First-principles data

Formula; Space group; Theory; D(E) averaged from about 0.2 eV below to about 0.2 eV above E_F [states/eV per atom]; Mean carrier speed at the Fermi energy [10⁵ m/s]
hcp Al; P63/mmc; revTPSS; 0.408; 14.90